## tungsten at a Σ13 (510)[001] symmetrical tilt grain boundary in body-centered cubic molybdenum, substituting for Mo, 1.32 solute atoms per nm²
r2SCAN results
remark: the solute's site lies off the boundary plane
shortest W–Mo interatomic distance: 2.64 Å
Bader charge qB of the W impurity: -0.16 e
expansion normal to the boundary relative to the clean boundary: 0.00 Å